According to r²SCAN, Co1 Si2 (Fm-3m, cubic) (CaF2 prototype, uniform dilation under tensile load) has a triaxial stiffness 3B (3 times the bulk modulus of elasticity) of 594 GPa.
At the r²SCAN level, N1 Ti1 (Fm-3m, cubic) (triaxial tension, σ_1 = σ_2 = σ_3) shows a triaxial stiffness 3B (3 times the bulk modulus of elasticity) of 889 GPa.